Within HSEsol, ordered WS0.5SeTe0.5 [#156] (ordered, space group P3m1, 9% unlike pairs) (remark: doubtful: it includes the strain energy of another functional's geometry) is found to have a total energy minus that of the P3m1 configuration in which 22% of pairs are unlike of -3.940 meV/atom.